At the LDA+U level, antiperovskite Rh₃ErC shows a max. atomic spin moment ms of 2.973 μ_B.
According to GGA-PBE, Pb2HfRuO6 [P4mm] (at 10 GPa) has a unit-cell parameter a of 3.992 Å, a lattice parameter c of 8.072 Å, a density of 10.20 g/cm³, a mean nearest-neighbor separation of 2.112 Å and a mean distance d_avg of the 6 nearest atoms from the Ru site of 1.989 Å.
As measured, unstrained ZnO (wurtzite, P63mc) has a hole mass of 0.58 m_e. At the GGA-PBE level, cubic ZnO [F4̄3m] (+3.6% shear deformation between [001] and [110]) shows a hole conductivity effective mass (directional harmonic mean) of 0.423 m_0.
According to LDA, hexagonal NiZr₆Te₂ [P6̄2m] has a unit-cell parameter a of 7.597 Å, a lattice parameter c of 3.636 Å, a density of 7.870 g/cm³, a mean nearest-neighbor separation of 2.774 Å, a minimum first-shell distance around Ni of 2.571 Å and a distance from nickel to the furthest atom in its first coordination sphere of 2.571 Å.